Simulation summary

Cu at the (21-31) twin boundary in hcp Ru, 1.07 solute atoms per nm² by r2SCAN (remark: this method missed its lab check) -> min. E_seg, E(most stable segregation site) − E(most stable site in bulk Ru) -0.70 eV